Calculated properties

P63/mmc Be(0001) on R-3m Bi2Te3(0001), fit 2 / r2SCAN+rVV10 (remark: this method failed a lab check: work of separation) / work of separation: 0.315 J/m²
Pm-3m TiTc(110) on F-43m InAs(110), fit 3 / r2SCAN+rVV10 (remark: this method failed a lab check: work of separation) / work of separation: 2.44 J/m²
P-4m2 AlInAs2(100) [zincblende (110)] on Fm-3m Rb2O(111) / r2SCAN+rVV10 / work of separation: 0.339 J/m² / shortest distance across: 3.51 Å / interface dipole: 2.60 eV
film of orthorhombic Ni2Si(001) on rhombohedral Ba3W2O9(01-12) / r2SCAN+rVV10 (remark: this method failed a lab check: work of separation) / work of separation: 0.868 J/m²